Computed values

formula & space group & experiment & theory & result \\
\hline
BaMgZnV2O8 & Iba2 & - & r²SCAN shifted to the HSE06 gap & refractive index along the a axis at 589 nm 2.05; refractive index along the b axis at 589 nm 2.09; index of refraction for c-polarized light (589 nm) 2.09 \\
Y₂SeS₂ & Immm & - & r²SCAN+rVV10 shifted to the HSE06 gap & refractive index along the a axis at 589 nm 2.61; refractive index along the b axis at 589 nm 2.46; index of refraction for c-polarized light (589 nm) 2.52 \\
Ba₆Y₂Al₄O₁₅ & P2/c & - & r²SCAN shifted to the HSE06 gap & refractive index n at 26° from [100] (λ = 589 nm) 1.85; refractive index along the b axis at 589 nm 1.85; principal refractive index at 589 nm (axis inclined 25° to c) 1.87 \\
CsUSe2F & P21/m & - & r²SCAN+rVV10 shifted to the HSE06 gap & refractive index n at 12° from [100] (λ = 589 nm) 1.94; principal refractive index at 589 nm (axis inclined 28° to c) 2.17; refractive index along the b axis at 589 nm 2.45 \\
BaCu₂SnSeS₃ & P1 & - & r²SCAN+rVV10 shifted to the HSE06 gap & RI at 589 nm (vibration direction 31° from b) 2.54; refractive index n at 25° from [100] (λ = 589 nm) 3.05; principal refractive index at 589 nm (axis inclined 11° to c) 3.21 \\
SrTiGeO5 & P21/c & - & r²SCAN shifted to the HSE06 gap & refractive index at 589 nm normal to the bc plane 1.95; refractive index along the b axis at 589 nm 1.97; index of refraction for c-polarized light (589 nm) 2.12 \\
GaCrMoO6 & P42nm & - & r²SCAN+U shifted to the HSE06 gap & refractive index perpendicular to the c axis at 589 nm 2.75; index of refraction for c-polarized light (589 nm) 2.82 \\
YBi₂TaO₇ & Imma & - & r²SCAN shifted to the HSE06 gap+SOC & refractive index along the a axis at 589 nm 2.57; refractive index along the b axis at 589 nm 2.58; index of refraction for c-polarized light (589 nm) 2.50 \\
CoW₃(PO₄)₆ & R3 & - & r²SCAN+U shifted to the HSE06 gap & refractive index perpendicular to the c axis at 589 nm 1.92; index of refraction for c-polarized light (589 nm) 1.85 \\
ordered CdTe₀.₂₅Se₀.₅S₀.₂₅ & I4̄2m & - & r²SCAN+rVV10 shifted to the HSE06 gap & refractive index perpendicular to the c axis at 589 nm 2.74; index of refraction for c-polarized light (589 nm) 2.73 \\
CrMoO4 & Cmmm & - & r²SCAN+U shifted to the HSE06 gap & refractive index along the a axis at 589 nm 3.15; refractive index along the b axis at 589 nm 2.59; index of refraction for c-polarized light (589 nm) 2.72 \\
LiInPaBr6 & P-31c & - & r²SCAN+rVV10 shifted to the HSE06 gap & refractive index perpendicular to the c axis at 589 nm 1.91; index of refraction for c-polarized light (589 nm) 1.92 \\
NaScTe₄ & P4/nbm & - & r²SCAN+rVV10 shifted to the HSE06 gap & refractive index perpendicular to the c axis at 589 nm 5.29; index of refraction for c-polarized light (589 nm) 2.84 \\
C₁₃H₈N₂O₅ & Fdd2 & - & r²SCAN+rVV10 shifted to the HSE06 gap & refractive index along the a axis at 589 nm 1.92; refractive index along the b axis at 589 nm 1.80; index of refraction for c-polarized light (589 nm) 2.00 \\
LuSeAt & Pmmn & - & r²SCAN shifted to the HSE06 gap+SOC & refractive index along the a axis at 589 nm 2.79; refractive index along the b axis at 589 nm 2.61; index of refraction for c-polarized light (589 nm) 2.54 \\
Na5AuP2 & P63/mmc & - & r²SCAN shifted to the HSE06 gap & refractive index perpendicular to the c axis at 589 nm 2.64; index of refraction for c-polarized light (589 nm) 4.29 \\
Ag₂CdSiS₄ & I4̄2m & - & r²SCAN shifted to the HSE06 gap & refractive index perpendicular to the c axis at 589 nm 2.52; index of refraction for c-polarized light (589 nm) 2.54 \\
K2S2O6 & P321 & refractive index = 1.455 (at 589 nm, in the basal plane, trigonal), refractive index = 1.5153 (single crystal, at 589 nm, along c) & r²SCAN shifted to the HSE06 gap & refractive index perpendicular to the c axis at 589 nm 1.56; index of refraction for c-polarized light (589 nm) 1.57 \\
K2CdZn2S4 & C2/m & - & r²SCAN shifted to the HSE06 gap & refractive index (589 nm, nearly ⊥ ab plane) 2.20; refractive index n at 5° from [100] (λ = 589 nm) 2.27; refractive index along the b axis at 589 nm 2.29 \\
LiMnVF6 & P42nm & - & r²SCAN+U shifted to the HSE06 gap & refractive index perpendicular to the c axis at 589 nm 1.51; index of refraction for c-polarized light (589 nm) 1.53 \\
C₁₀H₈Cl₂N₂S₂Si & P1̄ & - & r²SCAN+rVV10 shifted to the HSE06 gap & principal refractive index at 589 nm (axis inclined 37° to c) 1.90; refractive index n at 34° from [100] (λ = 589 nm) 1.92; RI at 589 nm (vibration direction 38° from b) 2.06 \\
Ba₂GdGaS₅ & P1̄ & - & r²SCAN+rVV10 shifted to the HSE06 gap & principal refractive index at 589 nm (axis inclined 54° to c) 2.34; refractive index n at 38° from [100] (λ = 589 nm) 2.35; refractive index along the b axis at 589 nm 2.40 \\
Sm₅O₄(SeO₃)₂Cl₃ & C2/m & - & r²SCAN shifted to the HSE06 gap & principal refractive index at 589 nm (axis inclined 27° to c) 1.87; refractive index along the b axis at 589 nm 1.93; refractive index n at 27° from [100] (λ = 589 nm) 1.98 \\
BaYAgSe₃ & Cmcm & - & r²SCAN+rVV10 shifted to the HSE06 gap & refractive index along the a axis at 589 nm 2.80; refractive index along the b axis at 589 nm 2.72; index of refraction for c-polarized light (589 nm) 2.76 \\
Cs₂UTeI₅ & I4mm & - & r²SCAN+U shifted to the HSE06 gap & refractive index perpendicular to the c axis at 589 nm 2.12; index of refraction for c-polarized light (589 nm) 2.37 \\
CsMnI₂Br & I4cm & - & r²SCAN+U+rVV10 shifted to the HSE06 gap & refractive index perpendicular to the c axis at 589 nm 2.10; index of refraction for c-polarized light (589 nm) 1.96 \\
Fe₉Ti₃O₁₆ & P1̄ & - & r²SCAN+U shifted to the HSE06 gap & refractive index n at 3° from [100] (λ = 589 nm) 2.53; refractive index (589 nm, nearly ⊥ ab plane) 2.59; RI (λ = 589 nm, close to the ac-plane normal) 2.64 \\
C₁₄H₁₃N₅O₅S & P1̄ & - & r²SCAN+rVV10 shifted to the HSE06 gap & RI at 589 nm (vibration direction 39° from b) 1.53; refractive index n at 29° from [100] (λ = 589 nm) 1.94; principal refractive index at 589 nm (axis inclined 39° to c) 1.97 \\
RbPbAuS₂ & Cmme & - & r²SCAN shifted to the HSE06 gap+SOC & refractive index along the a axis at 589 nm 3.00; refractive index along the b axis at 589 nm 2.92; index of refraction for c-polarized light (589 nm) 2.90 \\
AgGeNbO₅ & C2/c & - & r²SCAN shifted to the HSE06 gap & refractive index at 589 nm normal to the bc plane 2.10; refractive index along the b axis at 589 nm 2.11; index of refraction for c-polarized light (589 nm) 2.22 \\
Rb₃CuHg₂F₉ & C2/m & - & r²SCAN shifted to the HSE06 gap & refractive index n at 38° from [100] (λ = 589 nm) 1.62; refractive index along the b axis at 589 nm 1.64; principal refractive index at 589 nm (axis inclined 36° to c) 1.64 \\
GaF₃·3H₂O & R3m & - & r²SCAN+rVV10 shifted to the HSE06 gap & refractive index perpendicular to the c axis at 589 nm 1.46; index of refraction for c-polarized light (589 nm) 1.40 \\